[BEEF-vdW] hexagonal ScHf₅ (space group P-62m): net spin moment = 0.00 μB/atom
[HSE06 hybrid DFT] monoclinic Ca₅Ge₃O₁₁ (space group C2/m): net spin moment = 0.00 μB/atom
[HSE06 hybrid DFT] triclinic HfGe₁₆Si₁₅S₄₈ (space group P1): theoretical E_gap = 2.91 eV
[r2SCAN meta-GGA] tetragonal Rh₂ZrGa (space group I4/mmm): shear modulus G = 75 GPa, Young's modulus of elasticity = 200 GPa